Within r2SCAN, the (41$\bar{5}$1) TB in WC-type TaN (remark: not checked against measurements; a lower structure may exist) is found to have a work of separation of 3.23 J/m².
Within PBEsol, the bcc Fe Σ13(320)[001] symmetric tilt GB (remark: not checked against measurements; may depend on the cell's size) is found to have a work of separation of 4.42 J/m².
Within r2SCAN, the [1$\bar{1}$0](113) symmetric tilt grain boundary in C11b-type MoSi$_2$ (remark: not checked against measurements) is found to have a work of separation of 3.18 J/m².
Within r2SCAN, the Σ7 (321)[-111] symmetric tilt grain boundary in L12 Al3Sc (remark: not checked against measurements) is found to have a work of separation of 2.06 J/m².
Within r2SCAN, a twin boundary on the (32$\bar{5}$3) plane of WC-structure WC (remark: not checked against measurements) is found to have a work of separation of 4.86 J/m².
Within HSE06, the Σ3 (22-1)/(001)[1-10] asymmetric tilt grain boundary in diamond-cubic C (remark: not checked against measurements; a lower structure may exist; may not be converged) is found to have a work of separation of 7.86 J/m².
the (10$\bar{1}$1) TB in WC-type MoP was studied in r2SCAN (remark: not checked against measurements), where its work of separation equals 3.20 J/m².
the Σ97 (940)[001] symmetric tilt grain boundary in fcc Cu was studied in RPBE (remark: not checked against measurements), where its work of separation equals 1.93 J/m².
Within RPBE, the Σ53 (950)[001] symmetric tilt grain boundary in bcc Mo (remark: not checked against measurements) is found to have a work of separation of 3.81 J/m².
Σ3 (11$\bar{1}$)/($\bar{1}$$\bar{1}$5)[1$\bar{1}$0] asymmetric tilt grain boundary in fcc Ir was studied in PBEsol (remark: not checked against measurements), where its work of separation equals 4.41 J/m².
the Al-terminated θ-CuAl$_2$(110)/Cl/Al$_2$-terminated θ-CuAl$_2$(110) junction with 11.5 Cl atoms/nm² (sequence from the lowest layer up, close-packed atomic rows parallel to each other) was studied in PBEsol (remark: the same calculation in r2SCAN missed its lab check; an idealized interface; a small or negative work is unsure; a lower structure may exist), where its work of separation (at the weakest cut) equals 0.02 J/m².
Within r2SCAN, the Σ3 (110) twist grain boundary in bcc Nb (remark: not checked against measurements) is found to have a work of separation of 4.19 J/m².